DFT results

r2SCAN+rVV10 run on HfTeS4 (P2/m, no. 10) finished: ratio of bulk modulus to shear modulus = 1.49, longitudinal wave velocity = 3.62 km/s, vt = 2.16 km/s, average sound velocity = 2.39 km/s, T_Debye = 248 K, κL,min = 0.54 W/mK
r2SCAN run on MgMn2Se3 (Immm, no. 71) finished: ratio of bulk modulus to shear modulus = 1.65, longitudinal wave velocity = 5.00 km/s, vt = 2.89 km/s, average sound velocity = 3.21 km/s, T_Debye = 351 K, κL,min = 0.81 W/mK
r2SCAN run on PdCu6Au (P4/mmm, no. 123) (remark: metallic, and in good metals electrons carry most of the heat) finished: ratio of bulk modulus to shear modulus = 2.78, longitudinal wave velocity = 4.69 km/s, vt = 2.31 km/s, average sound velocity = 2.59 km/s, T_Debye = 331 K, κL,min = 0.95 W/mK
r2SCAN run on Pd2AuZn (I4/mmm) (remark: metallic, and in good metals electrons carry most of the heat) finished: ratio of bulk modulus to shear modulus = 4.67, longitudinal wave velocity = 4.01 km/s, vt = 1.64 km/s, average sound velocity = 1.85 km/s, T_Debye = 223 K, κL,min = 0.66 W/mK
r2SCAN run on MnCu3 (I4/mmm, no. 139) (remark: metallic, and in good metals electrons carry most of the heat) finished: ratio of bulk modulus to shear modulus = 2.22, longitudinal wave velocity = 5.12 km/s, vt = 2.72 km/s, average sound velocity = 3.03 km/s, T_Debye = 391 K, κL,min = 1.1 W/mK
r2SCAN run on LaBi2O4Se (P4/mmm, no. 123) (remark: metallic, and in good metals electrons carry most of the heat) finished: ratio of bulk modulus to shear modulus = 2.16, longitudinal wave velocity = 3.47 km/s, vt = 1.86 km/s, average sound velocity = 2.07 km/s, T_Debye = 234 K, κL,min = 0.57 W/mK
r2SCAN run on Ba4Sr2Au (C2/m, no. 12) (remark: metallic, and in good metals electrons carry most of the heat) finished: ratio of bulk modulus to shear modulus = 1.92, longitudinal wave velocity = 2.15 km/s, vt = 1.19 km/s, average sound velocity = 1.33 km/s, T_Debye = 103 K, κL,min = 0.17 W/mK
r2SCAN run on Sc4MgNi (F-43m, no. 216) (remark: metallic, and in good metals electrons carry most of the heat) finished: ratio of bulk modulus to shear modulus = 2.82, longitudinal wave velocity = 5.39 km/s, vt = 2.64 km/s, average sound velocity = 2.97 km/s, T_Debye = 318 K, κL,min = 0.77 W/mK
r2SCAN+rVV10 run on CsAuCl3 (Pm-3m, no. 221) (remark: metallic, and in good metals electrons carry most of the heat) finished: ratio of bulk modulus to shear modulus = 2.60, longitudinal wave velocity = 3.59 km/s, vt = 1.81 km/s, average sound velocity = 2.03 km/s, T_Debye = 202 K, κL,min = 0.45 W/mK
r2SCAN+rVV10 run on Sr2GeSe4 (Ama2) finished: ratio of bulk modulus to shear modulus = 1.92, longitudinal wave velocity = 3.51 km/s, vt = 1.95 km/s, average sound velocity = 2.17 km/s, T_Debye = 211 K, κL,min = 0.44 W/mK
r2SCAN+rVV10 run on LaSc5Sb6 (C2/m) (remark: metallic, and in good metals electrons carry most of the heat) finished: ratio of bulk modulus to shear modulus = 1.79, longitudinal wave velocity = 4.59 km/s, vt = 2.60 km/s, average sound velocity = 2.89 km/s, T_Debye = 287 K, κL,min = 0.61 W/mK
r2SCAN run on MgScAlO4 (Imma, no. 74) finished: ratio of bulk modulus to shear modulus = 1.74, longitudinal wave velocity = 9.55 km/s, vt = 5.44 km/s, average sound velocity = 6.05 km/s, T_Debye = 823 K, κL,min = 2.4 W/mK